rhombohedral scandium zinc gallium selenide ScZn3GaSe6 in R3m by r²SCAN => mass density 5.002 g/cm3, mean nearest-neighbor separation 2.457 Å, a 3.964 Å, lattice parameter c 57.42 Å
rhombohedral hafnium indium carbide in R3m by r²SCAN => mass density 11.40 g/cm3, mean nearest-neighbor separation 2.481 Å, a 3.305 Å, lattice parameter c 22.34 Å, C-site bond length averaged over the 6 nearest neighbours 2.266 Å; vs measured: Hf2InC (P63/mmc): density = 11.57 g/cm³ (theoretical density from lattice parameters)
rhombohedral zirconium gallium nitride Zr2GaN in R-3m by r²SCAN => mass density 6.881 g/cm3, mean nearest-neighbor separation 2.431 Å, a 3.262 Å, lattice parameter c 20.92 Å, Ga-site bond length averaged over the 12 nearest neighbours 3.084 Å
rhombohedral InGa5BSb7 in R3m by r²SCAN => mass density 5.584 g/cm3, mean nearest-neighbor separation 2.590 Å, a 4.294 Å, lattice parameter c 74.10 Å, average distance from the Sb site to the atoms in its nearest-neighbour shell 2.638 Å
hexagonal Ba4Cu3Au intermetallic in P-6m2 by r²SCAN => mass density 5.228 g/cm3, mean nearest-neighbor separation 2.983 Å, a 4.550 Å, lattice parameter c 16.60 Å, average distance d_avg from Cu to the 3 nearest atoms 2.627 Å, average distance d_avg from Au to the 3 nearest atoms 2.627 Å
rhombohedral Mg2Hg3OTe4 in R3m by r²SCAN => mass density 6.308 g/cm3, mean nearest-neighbor separation 2.640 Å, a 4.466 Å, lattice parameter c 53.80 Å, O-site bond length averaged over the 4 nearest neighbours 2.503 Å
rhombohedral magnesium palladium oxide MgPdO3 in R-3 by r²SCAN => mass density 5.649 g/cm3, mean nearest-neighbor separation 1.997 Å, a 5.135 Å, lattice parameter c 13.80 Å, Mg-site bond length averaged over the 6 nearest neighbours 2.095 Å
triclinic ordered LiTa0.5Nb0.5O3 in P1 by r²SCAN => mass density 5.188 g/cm3, mean nearest-neighbor separation 1.952 Å, a 5.078 Å, lattice constant b 5.165 Å, lattice parameter c 5.315 Å, average distance d_avg from Ta to the 6 nearest atoms 1.992 Å
orthorhombic Ba2Pd3Ga intermetallic in Pmm2 by r²SCAN => mass density 6.957 g/cm3, mean nearest-neighbor separation 2.792 Å, a 4.397 Å, lattice constant b 4.553 Å, lattice parameter c 7.913 Å, Pd-site bond length averaged over the 3 nearest neighbours 2.632 Å
rhombohedral tungsten ruthenium carbide WRu3C4 in R3m by r²SCAN => mass density 9.415 g/cm3, mean nearest-neighbor separation 1.970 Å, a 6.697 Å, lattice parameter c 7.289 Å, C-site bond length averaged over the 13 nearest neighbours 2.807 Å
orthorhombic HfIrPtNi intermetallic in Pmmm by r²SCAN => mass density 17.52 g/cm3, mean nearest-neighbor separation 2.719 Å, a 3.811 Å, lattice constant b 3.878 Å, Hf-site bond length averaged over the 12 nearest neighbours 2.757 Å
cubic Mo6AlSn intermetallic in Pm-3 by r²SCAN => mass density 9.418 g/cm3, mean nearest-neighbor separation 2.545 Å, a 5.029 Å, average distance d_avg from Sn to the 12 nearest atoms 2.824 Å, average distance d_avg from Al to the 12 nearest atoms 2.798 Å